GGA-PBEsol predicts that Y2TiNiSi2 (P-4m2) has an electronic density of states near the Fermi level (within about 0.2 eV) of 0.958 states/eV per atom, an electron spin polarization in an energy window around EF of -16.89 % and a maximum local spin moment of 0.192 μ_B. PBEsol+D3(BJ) gives Au2AlBO4 (I-4) an electronic density of states near the Fermi level (within about 0.2 eV) of 0.463 states/eV per atom. HSE03+SOC gives Au1 La3 N3 (P4/mmm, No. 123) (uniaxial strain ε = +2.25% along [100]) an electronic density of states near the Fermi level (within about 0.2 eV) of 0.233 states/eV per atom, a strain energy of 4.632 meV atom⁻¹ and an axial stress under uniaxial loading (tensile positive) of 3.618 GPa. r²SCAN gives TaTi2SiC4 (P3m1) an electronic density of states near the Fermi level (within about 0.2 eV) of 0.270 states/eV per atom. GGA-PBEsol predicts that Ba1 Ga2 Mg1 Sb4 Sr1 (Cm, No. 8) (remark: doubtful) has an electronic density of states near the Fermi level (within about 0.2 eV) of 0.197 states/eV per atom. r²SCAN gives Sc2AuGa3 (P3m1) an electronic density of states near the Fermi level (within about 0.2 eV) of 0.226 states/eV per atom. LDA gives As3 Ga1 In3 N1 (R3m, No. 160) an electronic density of states near the Fermi level (within about 0.2 eV) of 0.126 states/eV per atom. GGA-PBEsol gives Cd1 Pt3 Sb4 Sr2 (P-4m2, No. 115) an electronic density of states near the Fermi level (within about 0.2 eV) of 0.274 states/eV per atom. GGA-PBEsol gives Ag2 Al5 Cu2 Ir1 (Cm, No. 8) an electronic density of states near the Fermi level (within about 0.2 eV) of 0.278 states/eV per atom. WC gives MnPt5Ga4 (P4/mmm) an electronic density of states near the Fermi level (within about 0.2 eV) of 0.356 states/eV per atom, an electron spin polarization in an energy window around EF of -2.86 % and a maximum local spin moment of 3.632 μ_B. r²SCAN gives W3Ta2TiAl2 (Pm) an electronic density of states near the Fermi level (within about 0.2 eV) of 0.964 states/eV per atom. r²SCAN predicts that Cr2Mn3Al (P4/mmm) (-0.75% biaxial strain in the (100) plane) has an electronic density of states near the Fermi level (within about 0.2 eV) of 0.501 states/eV per atom, a strain energy of 2.094 meV atom⁻¹ and an average in-plane stress (tensile positive) of -3.939 GPa.